Simulation summary

[PBEsol ΔSCF on r²SCAN+rVV10 geometries] bare w-ZnO(10-10), surface Zn atom (bonded to 3 O, and to F of the adsorbate; 0.1 Å above the adsorbate-free surface's top heavy atom; Zn-O 1.93 to 2.06 Å, Zn-adsorbate F 1.86 Å; one of 2 alike) beside reacted NF3 (split into FN (on O) and 2 × F (on Zn)), coverage 0.75 per nm² (remark: its lab check passed, but had no case like this; its calibration, in a metal, may not carry over; other products may be lower): core-level Zn 2p3/2 binding energy (from the vacuum level of the adsorbate-free surface, calibrated to one measured line) = 1026.23 eV